Calculations on gaseous GeCl3(NSi2H6) (name: trichloro(disilylamino)germane) with G0W0@ωB97X-D3(BJ)//ωB97X-D3(BJ) (remark: not checked against measurements) yield an E_B of occupied level 16 (numbered from the HOMO, degenerate levels grouped) of 25.3 eV, an E_B of occupied level 17 (numbered from the HOMO, degenerate levels grouped) of 25.9 eV and an E_B of occupied level 18 (numbered from the HOMO, degenerate levels grouped) of 27.0 eV.
With G0W0@ωB97X-D3(BJ)//ωB97X-D3(BJ), we obtain for gaseous AsCl2(OtBu) (name: (tert-butoxy)dichloroarsine) (remark: not checked against measurements) an E_B of occupied level 16 (numbered from the HOMO, degenerate levels grouped) of 20.4 eV, an E_B of occupied level 17 (numbered from the HOMO, degenerate levels grouped) of 22.7 eV, an E_B of occupied level 18 (numbered from the HOMO, degenerate levels grouped) of 24.9 eV, an E_B of occupied level 19 (numbered from the HOMO, degenerate levels grouped) of 25.2 eV, an E_B of occupied level 20 (numbered from the HOMO, degenerate levels grouped) of 25.9 eV and an E_B of occupied level 21 (numbered from the HOMO, degenerate levels grouped) of 31.4 eV.